| crystal | case | functional | remark | log10 of the reverse rate constant in s⁻¹ (250 °C) |
|---|---|---|---|---|
| clean Ru(0001) surface | reaction HfCl4 → HfCl3* + Cl* at a full inhibitor layer of butanoic acid (bound by nPrCOOH → C4H7O2* + ½ H2; 6.3 per nm²), less one molecule per cell,, 1.57 nm² supercell, gas pressure 10 Pa | transition-state theory on optB88-vdW//r²SCAN+rVV10 | not checked against measurements; from a constrained structure, not a true saddle; includes a rearrangement of the surface; the inhibitors move aside, over an unknown barrier; the top may be a constrained point on the way into the layer; with estimated vibrations | -6.5 |
| clean Cu(111) surface | reaction HfCpCl3 → HfCl3* + C5H5* (HfCpCl3 = trichloro(cyclopentadienyl)hafnium) at a full inhibitor layer of acetylacetone (enol) (bound by Hacac → C5H7O2* + ½ H2; 2.7 per nm²), 1.48 nm² supercell, gas pressure 10 Pa | transition-state theory on optB88-vdW//r²SCAN+rVV10 | not checked against measurements; from a constrained structure, not a true saddle; includes a rearrangement of the surface; the inhibitors move aside, over an unknown barrier; with estimated vibrations | -1.2 |
| bare W(110) | reaction [C2H3O2]* + HfCpCl3 → Cl* + [C2H3O2]Hf(C5H5)Cl2* (HfCpCl3 = trichloro(cyclopentadienyl)hafnium) at a full inhibitor layer of acetic acid (bound by AcOH → C2H3O2* + ½ H2; 7.4 per nm²), less one molecule per cell,, 1.48 nm² cell, gas at 10 Pa | transition-state theory on optB88-vdW//r²SCAN+rVV10 | not checked against measurements; a product has no bond to the surface, and might desorb; an unconfirmed saddle; with estimated vibrations | -3.7 |
| clean (100) surface of TiN | reaction MoOCl4 → MoOCl3* + Cl*, 1.16 nm² supercell, gas pressure 10 Pa | transition-state theory on rev-vdW-DF2//r²SCAN+rVV10 | this method missed its lab check on sticking probabilities; other bonds change too | 3.8 |
| amorphous HfO2 with 6.7 OH per nm² | reaction [C2H3O2]* + HfCp2Cl2 → Cl* + [C2H3O2]Hf(C5H5)2Cl* (HfCp2Cl2 = dichlorobis(cyclopentadienyl)hafnium) at a full inhibitor layer of acetic acid (bound by AcOH + OH* → C2H3O2* + H2O; 6.7 per nm²), 1.19 nm² cell, gas at 10 Pa | transition-state theory on ωB97M-V//r²SCAN+rVV10 | not checked against measurements; a higher saddle may lie on the way; an unconfirmed saddle; in the adsorbed product the ligand only bridges to the surface; one patch of a glass that a learned potential made; with estimated vibrations | 10.4 |
| amorphous Si3N4 surface with 4.3 NH2 nm⁻² and 4.3 NH nm⁻² | reaction N-H* + Mo(NMe2)4 → N-Mo(NMe2)3* + HNMe2 (Mo(NMe2)4 = tetrakis(dimethylamido)molybdenum) at a full inhibitor layer of acetylacetone (enol) (bound by Hacac + NH2* → C5H7O2* + NH3; 3.4 per nm²), less one molecule per cell,, 1.16 nm² supercell, gas pressure 10 Pa | transition-state theory on HSE06-D3(BJ)//r²SCAN+rVV10 | not checked against measurements; its edge-sharing tetrahedra may be unusually reactive; its electronic state is in doubt; one patch of a glass that a learned potential made; the slab has a lower form; with estimated vibrations | 2.1 |